DFT results

La2Lu2SiGeO [Cmcm]
functional: HISS
remark: doubtful: it includes the strain energy of another functional's geometry
energy relative to the I4mm order: 0.508 meV/atom

GdCoPbSi2 [C2]
functional: DFT-r2SCAN
remark: doubtful: it includes the strain energy of another functional's geometry
energy relative to the I4mm order: -8.324 meV/atom

KRb3Li4Te4 [Amm2]
functional: DFT-r2SCAN
energy relative to the I4mm order: -0.022 meV/atom

Rb2I3BrF2 [Amm2], Amm2 chemical order, 0% hetero-pairs
functional: DFT-r2SCAN
energy relative to the I4mm order: 24.54 meV/atom